Calculated properties

Calculations on AlInSe4 (aluminum indium selenide) (space group C2/m) with PET-OMat-S+D3(BJ) (machine-learned potential) (remark: doubtful: the cell and its end members may not have kept one structure) yield a ΔH_mix relative to InSe2 (C2/m) and AlSe2 (C2/m) of 22.23 meV atom⁻¹.